Computed values

Formula	Symmetry	Case	Functional	Remark	Result
BiAlSb$_2$S$_6$	R3m	-	HSE06+D3(BJ)	-	calculated band gap 1.0 eV
magnesium germanium nitride	R$\bar{3}$m	uniaxial strain ε = +1% along [11$\bar{2}$0]	PBEsol	-	lowest optical phonon at the zone centre (negative if imaginary) 204.8 cm⁻¹; lattice thermal conductivity across the c axis at 300 K 18.30 W/(m K); mean lattice thermal conductivity at 300 K with a single isotope of each element 17.70 W/(m K)
YTiN$_2$	R$\bar{3}$m	-	HSE03	-	volume 12 Å³/atom
ZrNbW$_2$Ge$_2$	P4mm	-	PET-OMAD-S (machine-learned potential)	without LO-TO splitting	highest zone-center phonon frequency 261 cm-1
Ta2NbSi6	C222	-	PBEsol	-	calculated band gap 0.0 eV
RuCoAl	Cmcm	-	PET-OMat-S (machine-learned potential)	-	shear modulus (Hill average) 60.37 GPa; Young's modulus (Hill average) 163.1 GPa; Poisson's ratio (Hill average) 0.351; longitudinal speed of sound in a polycrystal 5.747 km/s; transverse speed of sound in a polycrystal 2.756 km/s; elastic Debye temperature 392.1 K
YNiB$_2$	Amm2	-	PBEsol	without LO-TO splitting	highest zone-center phonon frequency 1010 cm-1
potassium aluminate	Pna2$_1$	-	AM05	-	calculated band gap 4.0 eV
SrGa	C2/m	-	r2SCAN	-	volume 34 Å³/atom
B3NP2	Imm2	+1.2% uniaxial strain along [001]	r2SCAN	-	lowest optical phonon at the zone centre (negative if imaginary) 309.4 cm⁻¹; mean lattice thermal conductivity at 300 K 90.98 W/(m K); mean lattice thermal conductivity at 300 K with a single isotope of each element 95.67 W/(m K)
BaCa$_3$Ge$_8$	R32	-	r2SCAN	-	formation energy -0.5 eV/atom
CaAgRhH$_6$	F$\bar{4}$3m	uniaxial strain ε = -0.75% along [001]	PBEsol	-	energy relative to the unstrained cell 0.119 meV/atom; uniaxial stress, positive in tension -0.556 GPa
BaAuZn$_2$Si	I4mm	-	r2SCAN	-	formation energy -0.5 eV/atom
Ta2V2WMn	P4mm	-	r2SCAN	-	formation energy 0.0 eV/atom
Sc2Te2O6ClF	Pm	-	r2SCAN	-	mean distance from the Te site to its 3 nearest neighbours 1.868 Å
HfTiO4	I41md	-	PBEsol	-	lowest optical phonon at the zone centre (negative if imaginary) 63.89 cm⁻¹